DFT results

Within r²SCAN+rVV10, O₃ on unpassivated In₀.₅Ga₀.₅As(110) (not dissociated, surface concentration 0.69E14 cm-2) (remark: the alloy is an ordered stand-in; at best metastable, as a reacted form is lower in r2SCAN+rVV10) is found to have a shortest adsorbate–surface O–Ga distance of 1.91 Å, a shortest adsorbate–surface O–As distance of 1.85 Å and a largest change in O-O bond length on adsorption of 0.186 Å.
Within r²SCAN+rVV10, MeOH adsorbed on bare β-Ga2O3(010) (coverage 0.73 per nm², intact) (remark: the surface is metastable, as it has a lower form) is found to have a shortest adsorbate–surface O–Ga distance of 1.95 Å, a d_min(H···O) of O-H···O hydrogen bonds, adsorbate H to acceptor of 1.49 Å, a largest-magnitude change in O-H bond length on adsorption (signed) of 0.085 Å, a largest-magnitude change in C-O bond length on adsorption (signed) of 0.024 Å and a largest-magnitude change in C-H bond length on adsorption (signed) of -0.007 Å.
Within r²SCAN+rVV10, EtOH adsorbed on bare GaAs(110) (coverage 0.74 per nm², intact) is found to have a shortest adsorbate–surface O–Ga distance of 2.08 Å, a largest-magnitude change in C-O bond length on adsorption (signed) of 0.028 Å and a largest-magnitude change in O-H bond length on adsorption (signed) of 0.020 Å.